Ni3GaTe2, sheet by HISS → calculated energy gap 0.00 eV
Mg2SiGeO6 (No. 12), 1/1 SL by mBJ → calculated energy gap 5.58 eV
Ba2SbSnP (P21/m) by r2SCAN0 → calculated energy gap 0.88 eV
barium gold arsenide BaAuAs (No. 194) by HSE → calculated energy gap 0.00 eV
Y5P (R-3m) by N12 → calculated energy gap 0.00 eV
Rh-Co-Ni compound Rh6CoNi (No. 123), 1/1 SL by r²SCAN → calculated energy gap 0.00 eV
Cs6TeSe5 (No. 157) by r²SCAN → calculated energy gap 1.24 eV
AlCsAsH (No. 156) by HSE → calculated energy gap 2.69 eV
gamma-molybdenum monocarbide by HSE → calculated energy gap 0.00 eV [measured: MoC (NaCl type, Fm-3m): band gap 0 eV (a metal, no gap)]
titanium iron arsenide Ti2Fe3As2 (No. 160) by DSH → calculated energy gap 1.64 eV
Al2Tl2P2SbAs (No. 25), 1/1 SL by HSE → calculated energy gap 0.65 eV
Co-Ag-Al compound Co2AgAl (No. 123) by LDA → calculated energy gap 0.00 eV
Sc-Au-Ag-Cd compound Sc4AuAg2Cd (No. 166) by HSE → calculated energy gap 0.00 eV
Ti-Ni compound TiNi5 (No. 65) by HSE → calculated energy gap 0.00 eV
Cu2ScLaCa2Se6 (No. 6), 1/1 SL by GGA-PBEsol → calculated energy gap 0.42 eV
lithium copper aluminum sulfide LiCuAl2S4 (No. 82) by r²SCAN → calculated energy gap 2.73 eV